crystal, space group, case, functional, V/N [Å^3/atom]
Sr2AgAuBi2, P-4m2, -2% uniaxial strain along [100], PET-OMat-S (machine-learned potential), 30.9